Calculated properties

crystal  case  method  remark  result
4H-SiC(000-1) terminated by one H per top-layer C atom, after adsorption of 4.1 HCl nm⁻²  0.98 nm² cell  r2SCAN+rVV10  a rebuilt layer, which a real surface needn't reach; on the hexagonally stacked one of this polytype's two terraces; this method missed its lab check on level shifts  highest occupied level of the slab's upper half (relative to vacuum) -5.46 eV; lowest unoccupied level of the slab's upper half (relative to vacuum) -2.53 eV
bare monoclinic HfO2(-111)  O atom (in C12H10Co2O6; bonded to C, and to Hf of the surface; O-C 1.17 Å, O-surface Hf 2.55 Å; one of 2 alike) of reacted dicobalt hexacarbonyl tert-butylacetylene (rearranged), coverage 0.76 per nm²  r2SCAN on r2SCAN+rVV10 geometries  other products may be lower  Bader charge of O (ground state) -1.19 e; range of the initial-state O 1s shifts over the like atoms (highest less lowest) 0.40 eV
trimethylsilylated α-cristobalite SiO2(101) (2.4 OSiMe3/nm², 2.4 OH/nm²)  C atom (in a molecule with no bond to the surface; bonded to 2 H, N and C) of intact adsorbed BuNH2, coverage 0.61 per nm²  r2SCAN on r2SCAN+rVV10 geometries  one of several forms of this termination  Bader charge of C (ground state) 0.36 e; Bader charge of C (with the core hole, counting its charge) -0.78 e; adsorbate's gain of Bader electrons with the core hole (which overstates the charge transfer) 0.11
an intermediate of the gas-phase ligand exchange Rh(C2H4)2(acac) + SiH3N(CH3)2 → Rh(N(CH3)2)(C2H4)2 + SiH3OC(CH3)(CHC(CH3)(O))  singlet, with both the old and the new bonds; acac: acetylacetonate  PBE0-D3(BJ)//ωB97X-D3(BJ)  not checked against measurements  enthalpy at 298 K relative to the separated reactants 32.0 kJ/mol
GaN (P63mc) with Pb on 2.78% of the Ga sites (1.2×10²¹ cm⁻³)  periodic array of neutral dopants, at the undoped r2SCAN lattice, no spin-orbit coupling  TASK on r2SCAN geometries  not checked against measurements  calculated mean energy of the majority-spin Pb s level in the gap (above the valence band edge) 2.19 eV; calculated bottom of the majority-spin Pb s level in the gap (above the valence band edge) 1.90 eV; calculated top of the majority-spin Pb s level in the gap (above the valence band edge) 2.26 eV; filling of the majority-spin Pb s level in the gap 100 %; share on Pb of the majority-spin Pb s level in the gap 32 %
SiO2 on Si(001) (model 3)  Si dangling bond (backed by three Si, a centre of the Pb family) near the interface, 0.9 Å into the Si from interface 1, total charge 0, reaction: Si-H + NH3 → Si-NH2 + H2  HSE  one path at one site in one model; not checked against measurements  forward barrier 1.30 eV; reverse barrier 1.06 eV; reaction energy (final less initial state) 0.24 eV
gas-phase oxidative addition of HF to RhCl(PF3) to form RhHClF(PF3)  -  ωB97X-D3(BJ)  -  Hirshfeld charge on the Rh in the product 0.42 e
single N atom on free-standing 1H-MoS2 (monolayer), O_S substitutional defect on the upper face  -  r2SCAN+rVV10  r2SCAN+rVV10 missed the one such barrier measured  energy relative to the free atom (at the transition state for passing through) 0.44 eV; energy relative to ½ N2 (at the transition state for passing through) 5.22 eV; energy relative to an adatom on the pristine sheet (at the transition state for passing through) 1.56 eV